{"compound": "ordered In0.5Al0.5N", "space_group": "I-42d", "system": "(110) surface plane", "method": "DFT-r2SCAN", "remark": "on (110), next to In and N", "energy of H2's fragments side by side in r2SCAN [eV]": -1.66}
{"compound": "chalcopyrite BeSnP2", "system": "(102) surface plane", "method": "DFT-r2SCAN", "remark": "on (102), next to P and Sn", "energy of H2's fragments side by side in r2SCAN [eV]": -1.35}
{"compound": "NaAu9Zn3", "space_group": "C2/m", "system": "(001) surface", "method": "DFT-r2SCAN", "remark": "on (001), next to Au and Zn", "energy of H2's fragments side by side in r2SCAN [eV]": 0.63}
{"compound": "Mo5Mn6Si8", "space_group": "Pnma", "system": "(100) surface plane", "method": "DFT-r2SCAN", "remark": "on (100), next to Mo and Si", "energy of H2's fragments side by side in r2SCAN [eV]": -0.82}
{"compound": "hexaiodobenzene (C6I6)", "system": "(010) surface plane", "method": "DFT-r2SCAN", "remark": "on (010), next to C and I", "energy of H2's fragments side by side in r2SCAN [eV]": -1.27}
{"compound": "La3ZnO", "space_group": "Imma", "system": "(101) surface plane", "method": "DFT-r2SCAN", "remark": "on the La side of (101), next to La", "energy of H2's fragments side by side in r2SCAN [eV]": -1.94}
{"compound": "Ca2AuGa7", "space_group": "P4mm", "system": "(112) surface plane", "method": "DFT-r2SCAN", "remark": "on the Ga side of (112), next to Ca and Ga", "energy of H2's fragments side by side in r2SCAN [eV]": -0.07}
{"compound": "PdGa", "space_group": "P2_13", "system": "(100) surface plane", "method": "DFT-r2SCAN", "remark": "on (100), next to Ga and Pd", "energy of H2's fragments side by side in r2SCAN [eV]": 0.25}
{"compound": "CuHgTe2", "space_group": "I-42d", "system": "(103) surface plane", "method": "DFT-r2SCAN", "remark": "on (103), next to Cu and Te", "energy of H2's fragments side by side in r2SCAN [eV]": 0.39}
{"compound": "HfMnGe", "space_group": "P-62m", "system": "(11-21) surface plane", "method": "DFT-r2SCAN", "remark": "on the HfGe side of (11−21), nearest to Ge and Mn", "energy of H2's fragments side by side in r2SCAN [eV]": -0.65}
{"compound": "Nb2NiSi2", "space_group": "Immm", "system": "(121) surface plane", "method": "DFT-r2SCAN", "remark": "on (121), next to Nb, Ni and Si", "energy of H2's fragments side by side in r2SCAN [eV]": -0.69}
{"compound": "SrIrGa3", "space_group": "I4mm", "system": "(001) surface plane", "method": "DFT-r2SCAN", "remark": "on the second side of (001), next to Ga and Sr", "energy of H2's fragments side by side in r2SCAN [eV]": -0.53}